Q: What does r2SCAN give for Nb3Fe5Co3Al [P3m1]?
A: The maximum local moment m_max is 2.59 Bohr magnetons, the net magnetization is 1.03 T, the absolute value of the spin polarization at E_F is 10 % and the energy by which FM order is favored over the best competing order is 12 meV per magnetic atom.

Q: What does r2SCAN+rVV10 give for Tl2HgGeTe4 [#121]?
A: The shear modulus G is 13 GPa and the modulus of elasticity in tension is 33 GPa.

Q: What does r2SCAN+rVV10 give for the (20-21) Sc2SnN surface [#194]?
A: The specific surface energy is 1.50 J/m^2.

Q: What does PBEsol give for ScTi2Co3 [#123]?
A: The E_f is -0.41 eV per atom.